Computed values

We ran GGA-PBE on ZrSnSi2O8 in Immm and found that its energy of formation is -2.41 eV per atom. We ran r2SCAN meta-GGA on a (110) slab of rubidium fluosilicate (Rb2SiF6) in Fm-3m (slab thickness = 6.1 Å) and found that its surface energy is 0.21 J/m².